DFT results

BaScAs (space group P4/nmm, #129), point defect Sb_As, site fraction 1/8 | HSE06 | substitution energy 0.57 eV